At the PBEsol on r2SCAN+rVV10 geometries level, a hexagonal wurtzite Al₀.₆₇Sc₀.₃₃N(0001) slab between the Ti-terminated (111) surfaces of two TiN electrodes shorted together (8 cation planes thick, ordered alloy with zigzag chains of the rarer cation, rock-salt TiN strained to fit the film, single domain, with Al in place of the metal of the electrode's first plane at its top interface, polarized away from the top interface) (remark: the same calculation in HSE06 missed its lab check; the electrode is strained by up to 5.6%; an interface reacted) shows an electron Schottky barrier height with polarization pointing away from the interface of 0.36 eV, an n-type Schottky barrier with polarisation pointing towards the interface of 1.44 eV, a hole SBH at the interface on the tail side of the polarization vector of 2.44 eV and a Schottky barrier for holes Φ_Bp (P toward the contact) of 1.37 eV.

At the hybrid DFT (HSE06) level, Al on Si's site next to F on C's site in 4H-SiC (P63mc) (in its lowest form at each charge) (remark: not checked against measurements) shows a defect relaxation volume in charge state +2 at E_F = E_VBM of 6.5 Å3, a ΔV_rel (q = +2, E_F = E_C) of 7.3 Å3, a dE_f/dε_∥ ((001) biaxial strain, tension positive, charge state +2, E_F = E_VBM) of -216 meV/%, a strain sensitivity of the defect formation energy under [100] uniaxial tensile stress, signed minimum over orientations (q = +2, Fermi level at VBM) of -110 meV/% and an upper limit over orientations of the formation energy vs. tensile strain slope, uniaxial stress along [100], charge +2, Fermi energy at the valence band edge of -63 meV/%.

At the LC-ωPBE-D3(BJ)/SMD//B3LYP-D4 level, the cleavage of the Si-H bond of Si(GeH₃)₃-H (a cluster model of SiGe) by OH⁻ with N(CH₃)₄⁺ in aqueous solution (microsolvated by 3 additional H2O, c(preassociated etchant) = 1 mol/L, associative path) (remark: this method missed its lab check) shows a Gibbs free energy barrier at 25 °C (largest rise from the reactants or any preceding minimum) of 81.0 kJ/mol and a log₁₀(k_TST/s⁻¹) per bond (25 °C, [preassociated etchant] = 1 M) of -1.4.

According to r2SCAN+rVV10 on rev-vdW-DF2 geometries, an ordered monolayer of the carboxylic acid C12H25NO2 (R-COOH → RCOO* + ½ H2, R = 11-aminoundecyl) on pristine (111) facet of Pt (areal density 3.75 nm⁻², 1-molecule supercell) (remark: not checked against measurements) has an energy of reaction per attached molecule starting from the unfunctionalised substrate and the gas (negative if downhill) of -1.33 eV and a φ (uncoated substrate) of 5.84 eV.

At the r2SCAN+rVV10 on rev-vdW-DF2 geometries level, an ordered monolayer of the phosphonic acid C6H7O3P (R-PO(OH)2 → RPO3H* + ½ H2, R = phenyl) on bare θ-TaN(0001), ending in Ta (remark: this kind of calculation missed its lab check; at one density or more, a packing with broken molecules is lower, so the layer may not last; at one density or more, not every molecule is bonded to the surface; at one density or more, a ring has leant over, and binds through its carbons; at one density or more, a proton has passed between the heads, so the equation gives their average form; at one density or more, a packing that reacted further is lower, so the layer may not last) shows a molecular areal density of lowest energy per molecule (candidates 3.36, 3.84 and 4.48) of 3.84 molecules/nm².

According to r2SCAN on r2SCAN+rVV10 geometries, reacted tBuOH (split into C4H9O (on Hf) and H (on O)) on bare, unpassivated (1̄11) surface of the monoclinic polymorph of HfO₂ (coverage = 0.76/nm2) (remark: other products may be lower) has a vacuum-level shift upon adsorption (vs. the adsorbate-free surface) of -0.46 eV.

At the PBEsol on HSE06 geometries level, Ca replacing Al (Ca_Al) in wurtzite aluminium nitride (P6₃mc) (charge 0, spin 1/2, about Cs symmetry, nucleus: Al with 4 N at 1.86 to 1.90 Å, 1.9 Å from the atom with the most spin, mean of 2 alike) (remark: the isotropic part lacks core polarization) shows a ²⁷Al isotropic hyperfine coupling constant of -18.9 MHz and an axial part b of the aluminum-27 hyperfine interaction (A∥ = A_iso + 2b) of 0.44 MHz.

At the r2SCAN+rVV10 level, a free-standing (110) film of 4 cation layers cut from rutile (P42/mnm) GeO2 (2×1 cell, with 2 NH3 taken up on each face per 36 Å² cell) (remark: not checked against measurements) shows a mean cation Bader charge Q_B in cation layer 1 from the surface, averaged over the upper and lower faces of 2.54 e and a mean cation Bader charge Q_B in cation layer 2 from the surface, averaged over the upper and lower faces of 2.59 e.

According to DFT (PBEsol), the band of the Ru-O stretch of O bonded to Mo and Ru (mixed with the Mo-Cl stretch of Cl bonded to Mo; the higher in wavenumber of 2 such; one mode per cell) at the reacting site before the step MoO2Cl* → MoO2* + Cl* (earlier: MoO2Cl2 dissociates at its bond to Cl) on pristine Ru(0001) slab (1.0 nm² surface cell) (remark: such values missed their lab check in r2SCAN+rVV10) has a harmonic vibrational frequency of 439 cm-1.

At the hybrid DFT (HSE06) level, Si on Ga's site near the interface of Si3N4 on the polar faces of Al0.25Ga0.75N (5.8 Å into the Al0.25Ga0.75N from interface 1, the metal face, (0001), of Al0.25Ga0.75N against Si3N4, at a site bonded to 4 N, Fermi level at the VBM of Al0.25Ga0.75N, against Si and α-Ga) (remark: one site in one model; a hybrid's energy for a metal is a doubtful reference; not checked against measurements) shows a formation energy of the defect with charge q = +1 of -3.46 eV.

At the LDA + Landauer transport level, Mn at the Σ11 (332)[1-10] symmetric tilt grain boundary in bcc Mo (substituting for Mo, 4.3 solute atoms per nm²) (remark: the same calculation in r2SCAN missed its lab check on pure metals' clean boundaries; what a magnetic solute adds depends strongly on the functional; the functionals differ on the solute's moment; may not be converged; its magnetic state is unsure) shows a spin-up RA product of 1.57 fΩ m² and a spin-down specific resistance of 1.57 fΩ m².

According to DD-RSH-CAM, Bi on Cd's site in Mg3CdTe4 (P-43m) (an ordered alloy) has a Bi–Te nearest-neighbour bond length for charge +2 of 2.95 angstrom, a Bi off-site displacement, q = +2 of 0.01 angstrom, a Bi–Te nearest-neighbour bond length for charge +1 of 3.00 angstrom, a Bi off-site displacement, q = +1 of 0.01 angstrom, a Bi–Te nearest-neighbour bond length for charge 0 of 3.00 angstrom and a Bi off-site displacement, q = 0 of 0.78 angstrom.

At the HSE06 on r2SCAN+rVV10 geometries level, antipolar orthorhombic (Pbca) ZrO2 with Zn on 6.25% of the cation sites and Mo on 6.25% of the cation sites (stress-free, one quasi-random Zr28Zn2Mo2O64 cell) (remark: not checked against measurements) shows a relative energy (polar Pca2_1 phase = 0) of 5.5 meV per formula unit.

At the LAK on r2SCAN geometries level, an In atom (bonded to 6 O at 2.07 to 2.26 Å) in non-crystalline In₂O₃ (defect-free, melt-quenched sample 6) (remark: such values missed their lab check, which had only other elements; a learned potential made the glass) shows a ¹¹⁵In quadrupolar coupling constant C_Q of -210 MHz.

According to binary-encounter-Bethe (BEB) theory on G0W0 levels//ωB97X-D3(BJ), gaseous Ir(C5Me5)(C2H4)2 (name: bis(ethylene)(pentamethylcyclopentadienyl)iridium) (remark: not checked against measurements) has a total electron-impact ionization cross section at 50 eV of 46.1 Å², a total electron-impact ionization cross section at 70 eV of 47.9 Å², a total electron-impact ionization cross section at 100 eV of 46.0 Å², a total electron-impact ionization cross section at 200 eV of 35.9 Å², a total electron-impact ionization cross section at 500 eV of 20.8 Å² and a total electron-impact ionization cross section at 1000 eV of 12.5 Å².

At the harmonic transition-state theory on rev-vdW-DF2 level, the dissociation of adsorbed dihydrido(cyclopentadienyl)aluminium into adsorbed AlH₂ and adsorbed cyclopentadienyl on the (110) surface of Al/Rh-terminated RhAl (remark: this method missed its lab check on barriers; an adsorbate's ring lies on the surface, and has nearly left its metal) shows a log10 of the forward rate constant in s⁻¹ at 200 °C of 9.9, a log10 of the forward rate constant in s⁻¹ at 300 °C of 10.6 and a log10 of the forward rate constant in s⁻¹ at 400 °C of 11.0.

At the RPBE//rev-vdW-DF2 level, the conversion of adsorbed HCOOH to adsorbed HCOO plus adsorbed hydrogen on Ir(111) covered beforehand by 1.9 hfac per nm² (1.61 nm² cell, hfac: hexafluoroacetylacetonate) (remark: not checked against measurements) shows an energy change of the surface reaction, each species adsorbed on its own of -0.26 eV.

At the rev-vdW-DF2 with HSE06 band edges level, interstitial Pd in alpha-As2Te3 (C2/m) (with the pure elements as reservoirs) (remark: a lower state may be missing; not checked against measurements) shows a defect formation energy E^f for a mid-gap Fermi level of 0.05 eV and a ground-state defect charge for E_F − E_V = E_g/2 of 0.00 e.

According to DFT-LDA, HfO₂ (polar orthorhombic, No. 29) doped with Sc and W on 12.5% and 6.25% of the cation sites respectively (σ = 0, Hf₂₆Sc₄W₂O₆₄ SQS (one configuration), lowest path found for P reversal of 32 f.u., no constraint on the path) (remark: not checked against measurements) has a polarization switching barrier of 43.7 meV per formula unit.

According to r2SCAN on r2SCAN+rVV10 geometries, a surface Br atom (bonded to Mo of the adsorbate; 2.5 Å above the adsorbate-free surface's top heavy atom) beside reacted MoO2Cl2 (turned into BrCl2MoO2 (with Br from the slab, on Si)) on Br-terminated Si(100)-(2×1) (one Br per dimer atom) (coverage = 0.85/nm2) (remark: other products may be lower) has an atoms-in-molecules (AIM) charge on Br in the ground state of -0.35 e.

According to DD-PBE0 on HSE06 geometries, Rh replacing Zr (Rh_Zr) in m-zirconium(IV) oxide (charge +1, spin 1, about C1 symmetry, nucleus: Zr with 7 O at 2.03 to 2.32 Å, 3.45 Å from the atom with the most spin) (remark: hardly checked against measurements for such a metal; the isotropic part lacks core polarization) has a Zr-91 spin-dipolar hyperfine constant A_dip (A∥ = A_iso + 2A_dip) of -0.75 MHz.

According to DD-r2SCAN, Se replacing O (Se_O) in monoclinic gallium sesquioxide (O site with Ga coordination number 4 and average bond distance 2.01 Å, supercell moment 0 μB for charge +4, 1 μB for charge +3, metastable atomic arrangement for charge +3) (remark: it has rearranged away from the named sites; one charge is never the lowest (negative U); an unsure charge correction) has a mass-weighted structural difference ΔQ = (Σ m_i ΔR_i²)^½ between charge states +4 and +3 of 4.00 amu^½ Å and a ΔR_max between charge states +4 and +3 of 0.36 angstrom.

According to LAK on r2SCAN geometries, an O atom (bonded to 2 In and 2 Zn at 2.05 to 2.22 Å) in non-crystalline In-Zn oxide of metal composition In:Zn = 5:1 (defect-free, melt-quenched sample 4) (remark: such values missed their lab check; a learned potential made the glass) has an oxygen-17 quadrupolar coupling C_Q of 3.59 MHz.

At the DFT (r2SCAN) level, Si-doped GaSb (F-43m, 6.25% of Sb sites substituted, 1.1×10²¹ cm⁻³) (without spin-orbit coupling, r2SCAN+rVV10 cell size and shape kept as before doping, periodically spaced neutral dopants) (remark: not checked against measurements) shows a p/N_A of 1.

At the r2SCAN+rVV10 level, an O atom (in C12H21O5Ti; bonded to O and C; one of 2 alike) of the adsorbed product of the step O-Ti(C5Me5)(OMe)2* + O3 → O-Ti(OMe)2(C5Me5O3)* (earlier: Ti(C5Me5)(OMe)3 binds at O-H and loses OMe as MeOH) on (101) face of alpha-cristobalite SiO₂ carrying 4.9 hydroxyls per square nanometre as single silanols (coverage = 0.61/nm2) (remark: the product may have lower forms) shows an O–O bond length of 1.43 angstrom, a d(O–C) of 1.46 angstrom and a height z (z = 0 at the top heavy atom of the adsorbate-free surface) of 3.6 angstrom.

According to r2SCAN+rVV10, GaN(10-10), with one OH on each top Ga and one H on each top N, after adsorbing 8.1 HF per nm² (0.99 nm² cell) (remark: a rebuilt layer, which a real surface needn't reach) has a back bonds broken per computational cell of 6.

According to rev-vdW-DF2, the reaction AlHI2* → AlHI* + I* on Al-terminated Ni2Al3(10-11) (remark: this method missed its lab check) has a reaction barrier measured from the adsorbed reactant of 0.28 eV and a transition-state energy relative to the gas-phase reactant of -2.43 eV.

According to DD-PBE0 on HSE06 geometries, Co replacing Hf (Co_Hf) in hafnium(IV) silicate (I4₁/amd) (charge +1, spin 3, about C1 symmetry, nucleus: Hf with 8 O at 2.07 to 2.28 Å, 3.87 Å from the atom with the most spin) (remark: a lower, rearranged state exists; the ground state is unsure) has a site spin magnetisation (Voronoi-cell integration) of -0.011 electrons.

According to optB86b-vdW on r2SCAN geometries, Mn diffusion by exchange with a vacancy in dipalladium silicide (P6̄2m) (occupying the Pd lattice site, associated with a missing Pd atom) (remark: the same calculation in r2SCAN missed its lab check) has a Q at fixed vacancy concentration of 1.15 eV.

At the optB88-vdW//rev-vdW-DF2 level, COOH* dissociation to CO₂* + H* at the (100) surface of rhodium (remark: the same calculation in rev-vdW-DF2 missed its lab check) shows a reaction barrier measured from the adsorbed reactant of 1.02 eV.

According to r2SCAN ΔSCF, the Cl-Nb pair (Cl_S–Nb_Mo) in 2H-moly disulfide (2H polytype, at the measured lattice, charge 0, atom: Mo with 5 S at 2.39 to 2.40 Å and 1 Cl at 2.47 Å, 2.5 Å from the defect) (remark: such values missed their lab check, which had only other elements) has a Mo 3d core-level shift (CLS) referenced to the ideal bulk crystal of 0.10 eV, a Mo 3d initial-state CLS vs. defect-free bulk of 0.14 eV and a final-state contribution to the Mo 3d core-level shift relative to the perfect crystal of -0.04 eV.

According to B3LYP-D4/C-PCM, the second transition state in the aqueous cleavage of the Hf-O bond of Hf(OH)3-OAl(OH)2(H2O) (a cluster model of doped or mixed HfO2) by HF2⁻ (3 further explicit waters, etchant at 1 mol/L, a path on which the metal first binds the new group; at this point: Hf-F forms) has an absolute value of the imaginary frequency of 119 cm-1.